Calculated properties

Ga2InTi5 (space group I4/mcm), neutral In on the Ti site (11-fold site), vs. pure elements, 32 atoms/cell / PET-OMat-S (machine-learned potential) / energy of formation 0.76 eV
OsCsNO3 (space group Pnma), Cl incorporated on the O sublattice (3-fold site), sublattice concentration 1/12 / r²SCAN / a 8.640 Å / length of lattice vector b 7.153 Å / c lattice constant 8.352 Å / average distance from the dopant site to its nearest neighbor 2.248 Å / relative change in volume per atom 4.148 %
Sn3Y2La3 (space group P63/mcm), neutral Y vacancy defect, periodic cell with 32 atoms / HSE06 / mean density of states in a window of roughly ±0.4 eV centred on E_F 0.623 states/eV per atom
AlFeLa2O6 (space group I4/m) / HISS (remark: not the ground state) / theoretical E_gap 4.59 eV